{"compound": "Pnnm Bi2O2S(110) on Pbca ZnSb(001)", "method": "r²SCAN+rVV10 with HSE06 band edges", "valence offset (film less substrate) [eV]": -1.89, "conduction offset (film less substrate) [eV]": -1.21}
{"compound": "half-Heusler TaRuSb (100) grown on cubic RbMnF3 (100)", "method": "r²SCAN+rVV10 with HSE06 band edges", "valence offset (film less substrate) [eV]": 1.90, "conduction offset (film less substrate) [eV]": -2.33}
{"compound": "GaN with a Nd0.6Al0.4O1.5 overlayer", "method": "dielectric-dependent PBE0", "remark": "a learned potential made the glass; 4f levels left out", "computed insulator gap [eV]": 5.83}
{"compound": "cubic SnTe (100) grown on tetragonal CaO2 (001)", "method": "r²SCAN+rVV10 with HSE06 band edges", "valence offset (film less substrate) [eV]": 1.09, "conduction offset (film less substrate) [eV]": -3.77}